DFT results

CuNi2Zr (I4/mmm, #139) by DFT (PBEsol) => electronic DOS in a window of about ±0.2 eV centered on the Fermi energy 0.411 states/eV per atom, mean Fermi velocity ⟨vF⟩ 4.453 10⁵ m/s, arithmetic mean of the Voigt and Reuss shear moduli 68.09 GPa, isotropic Young's modulus in the Voigt–Reuss–Hill (VRH) scheme 180.9 GPa, elastic stiffness constant C11 234.4 GPa, elastic stiffness constant C12 149.8 GPa